Simulation summary

r²SCAN+rVV10 gives Au4MoTe4 [P63/mmc] a total magnetic moment per atom of 0.00 μB/atom.

DFT (r2SCAN) predicts that Ti [P6/mmm] (remark: the magnetic order is undecided) has a total magnetic moment per atom of 0.07 μB/atom.